First-principles data

Compound & Case & Functional & Remark & Pd Bader charge (ground state) [e] & Q$_{Bader}$ of Pd (final state, incl. core-hole charge) [e] & Spread of initial-state Pd 3d5/2 binding-energy shifts over like sites (maximum minus minimum) [eV] \\
\hline
bare Pd(111) & surface Pd atom (bonded to 9 Pd, and to O of the adsorbate; level with the adsorbate-free surface's top heavy atom; one of 6 alike) beside reacted O3 (split into O2 (on Pd) and O (on Pd)), coverage 0.95 per nm² & r2SCAN on r2SCAN+rVV10 geometries & other products may be lower & 0.24 & 0.34 & 0.46 \\